First-principles data

According to r2SCAN+rVV10, one Co adatom at the A step of Mg(0001), the step with a square microfacet (remark: this method missed its lab check on barriers; the adatom is metastable, as it's lower once it enters or rearranges the surface) has a hopping barrier on the upper terrace of 0.085 eV, a hopping barrier along the step's foot of 0.561 eV, a barrier for descending the step by a hop, from its upper edge of 0.485 eV, a Ehrlich-Schwoebel barrier by a hop (descent saddle less terrace saddle) of 0.304 eV, a barrier for descending the step by exchange, from its upper edge of 0.006 eV and a Ehrlich-Schwoebel barrier by exchange (descent saddle less terrace saddle) of -0.175 eV. According to RPBE, Mg/Al(111) (single adatom, B step, triangular microfacet) (remark: the same calculation in r2SCAN+rVV10 missed its lab check on barriers) has a hopping barrier on the upper terrace of 0.056 eV, a hopping barrier along the step's foot of 0.250 eV, a barrier for descending the step by a hop, from its upper edge of 0.076 eV, a Ehrlich-Schwoebel barrier by a hop (descent saddle less terrace saddle) of 0.092 eV, a barrier for descending the step by exchange, from its upper edge of 0.041 eV and a Ehrlich-Schwoebel barrier by exchange (descent saddle less terrace saddle) of 0.057 eV. At the r2SCAN+rVV10 level, one Zn adatom at the A step of Rh(111), the step with a square microfacet (remark: this method missed its lab check on barriers; the slab's magnetism may be an artefact) shows a hopping barrier on the upper terrace of 0.110 eV, a hopping barrier along the step's foot of 0.475 eV, a barrier for descending the step by a hop, from its upper edge of 0.288 eV, a Ehrlich-Schwoebel barrier by a hop (descent saddle less terrace saddle) of 0.244 eV, a barrier for descending the step by exchange, from its upper edge of 0.705 eV and a Ehrlich-Schwoebel barrier by exchange (descent saddle less terrace saddle) of 0.661 eV. At the r2SCAN+rVV10 level, a single Ag adatom at an A step (with a square microfacet) of Pt(111) (remark: this method missed its lab check on barriers; the slab's magnetism may be an artefact) shows a hopping barrier on the upper terrace of 0.126 eV, a hopping barrier along the step's foot of 0.363 eV, a barrier for descending the step by a hop, from its upper edge of 0.266 eV and a Ehrlich-Schwoebel barrier by a hop (descent saddle less terrace saddle) of 0.110 eV.